DFT-r2SCAN run on trigonal strontium calcium nitride (SrCa2N2) (space group P-3m1) finished: mean electron mass = 0.28 electron masses
DFT-r2SCAN run on tetragonal rubidium sodium niobium oxide (Rb2NaNbO4) (space group I-42m) finished: mean electron mass = 0.62 electron masses
DFT (LDA) run on orthorhombic barium zinc platinum oxide (BaZnPt2O6) (space group Amm2) finished: mean electron mass = 1.13 electron masses
DFT-r2SCAN run on tetragonal cesium rubidium silver sulfide (CsRbAg2S2) (space group P4mm) finished: mean electron mass = 0.25 electron masses
DFT-PBEsol run on YSc2In2N5 (space group Cm) finished: mean electron mass = 0.46 electron masses
DFT-PBEsol run on monoclinic yttrium indium copper oxide (Y2InCu3O6) (space group C2/m) finished: mean electron mass = 0.76 electron masses
optB88-vdW run on orthorhombic Cs2NaLiZn2Se4 (space group C222) finished: mean electron mass = 0.19 electron masses
DFT-HSE06 run on orthorhombic barium gallium oxide (BaGa2O4) (space group Ama2) finished: mean electron mass = 0.38 electron masses
SG4 run on rhombohedral calcium zinc selenide (CaZnSe2) (space group R-3m) finished: mean electron mass = 0.33 electron masses
BEEF-vdW run on triclinic RbCdIrI2Br2Cl2 (space group P1) finished: mean electron mass = 1.43 electron masses
LAK run on rhombohedral B7P2As3Sb2 (space group R3m) finished: mean electron mass = 0.33 electron masses
DFT-r2SCAN run on orthorhombic cesium platinum telluride (Cs2Pt3Te4) (space group Fmmm) finished: mean electron mass = 0.63 electron masses
DFT-PBEsol run on rhombohedral cesium iridium sulfide (CsIrS2) (space group R-3m) finished: mean electron mass = 0.36 electron masses
DFT-PBEsol run on triclinic SrLaZnNbO6 (space group P1) (remark: doubtful) finished: mean electron mass = 2.30 electron masses
DFT-r2SCAN run on trigonal Al3PAsSb (space group P3m1) finished: mean electron mass = 0.36 electron masses
r2SCAN+D3(BJ) run on triclinic K2In2SiGe3O12 (space group P1) finished: mean electron mass = 0.36 electron masses
TM run on orthorhombic indium gallium sulfide (InGaS2) (space group Pmn2_1) finished: mean electron mass = 0.50 electron masses
DFT-r2SCAN run on orthorhombic niobium selenide (Nb2Se5) (space group Fdd2) (remark: doubtful: this method may have relaxed the cell to another structure than the given one) finished: mean electron mass = 2.27 electron masses
DFT (LDA) run on K2CdSnO4 (space group I-4) finished: mean electron mass = 0.36 electron masses
DFT-PBEsol run on rhombohedral HIrS2 (space group R3m) finished: mean electron mass = 0.48 electron masses
DFT-PBEsol run on rhombohedral rubidium rhodium telluride (RbRhTe2) (space group R-3m) finished: mean electron mass = 0.17 electron masses
PBEsol+D3(BJ) run on orthorhombic SrAlGaS2Se2 (space group Ama2) finished: mean electron mass = 0.52 electron masses
SCAN+rVV10 run on K2BeO2 (space group I4/mmm) finished: mean electron mass = 0.50 electron masses
DFT-r2SCAN run on tetragonal BeAl2SiN4 (space group I-42m) finished: mean electron mass = 0.37 electron masses
WC run on AuCuGa2O4 (space group P-6m2) (remark: doubtful: the gap is so narrow that the bands may be inverted) finished: mean electron mass = 0.42 electron masses
DFT-PBEsol run on trigonal SrPbSO6 (space group P312) finished: mean electron mass = 0.43 electron masses
HSE06+D3(BJ) run on VZnBr4 (space group C2/m) (remark: not the ground state) finished: mean electron mass = 0.56 electron masses
DFT-HSE06 run on monoclinic In2GaAlP3Bi (space group Cm) finished: mean electron mass = 0.10 electron masses
OFR2 run on orthorhombic scandium gallium nitride (Sc4GaN5) (space group Immm) finished: mean electron mass = 0.30 electron masses
mTASK run on LiSrTlCl6 (space group P312) (remark: doubtful) finished: mean electron mass = 1.15 electron masses
DFT-PBEsol run on monoclinic SnN3Cl (space group P2_1/m) finished: mean electron mass = 0.65 electron masses
DFT-PBEsol run on LuScIn2N4 (space group Cmmm) (remark: doubtful: the gap is so narrow that the bands may be inverted) finished: mean electron mass = 0.06 electron masses